Q: What does r2SCAN meta-GGA give for tetragonal Mn-Fe-Al compound MnFe3Al4 in P4/mmm, tetragonal?
A: The mean phonon frequency (Mn) is 214 cm-1, the mean phonon frequency (Fe) is 194 cm-1 and the mean phonon frequency (Al) is 299 cm-1.

Task: estimate the r2SCAN+rVV10 result for monoclinic barium sulfide BaS2 in C2/c, monoclinic.
Answer: mean phonon frequency (Ba) 88 cm-1 and mean phonon frequency (S) 206 cm-1